Na2FeC5N6H4O3 (space group Pnnm) by DFT-LDA -> electron effective mass 9.07 electron masses
Ta₃VIr₂ (space group Fmm2, #42) by r2SCAN+rVV10 -> formation energy -0.4 eV per atom
Cs₂Al₂Se₃S (space group Pm, #6) by DFT-LDA -> computed smallest direct gap 2.905 eV
Hg3Zn2CdSe3Te3 (space group Cm) by PET-MAD-S 1.6 (machine-learned potential) -> formation energy -0.4 eV per atom
Ta₂Se₅ (space group Pmmn, #59), -2% biaxial strain in the (001) plane by rVV10 -> computed smallest direct gap 0.620 eV
Pb₃SeO₆ (space group R3̄, #148), on the lattice of Ba3SeO6 by HSE -> computed band gap 2.4 eV
CoNi₅Ir (space group I4mm, #107) by OFR2 (remark: doubtful: it includes the strain energy of another functional's geometry) -> formation energy 0.1 eV per atom
Th₂NiSnN₂As₂ (space group P4̄m2, #115) by rSCAN -> volume 19 Å³ per atom
LaAg₅Te₄ (space group C2/m, #12) by PBE0-1/3 -> computed smallest direct gap 1.909 eV
Mn₃Ge (space group Pm3̄m, #221), +1.5% uniaxial strain along [001] by TM -> magnetic moment 1.3 μB per atom; vs measured: unstrained Mn3Ge (D0_22, I4/mmm): saturation moment per atom = 0.23 μB (298 K, composition Mn3.4Ge)
K₂AgAuTe₂ (space group P6̄m2, #187) by WC -> volume 31 Å³ per atom
Cs₂Pt₄SeS₅ (space group Cm, #8) by r2SCANh -> computed band gap 2.0 eV
Ga2NAs (space group R3m), +1.6% biaxial strain in the (0001) plane, other dimensions held by PBEsol+SOC -> density of states within about 0.2 eV of the Fermi level 0.119 states/eV per atom
LiIn₅S₄Se₄ (space group P4̄2m, #111) by GGA-PBEsol -> volume 26 Å³ per atom
C₃H₃N₃S₃ (space group P1̄, #2), at 2 GPa by HSE06+D3(BJ) -> computed band gap 2.8 eV
lanthanum diantimonide (space group P4/nmm, #129) by r²SCAN (remark: doubtful: it relaxed to a cell whose proportions differ from the given one's by over 8%) -> density of states within about 0.4 eV of the Fermi level 0.743 states/eV per atom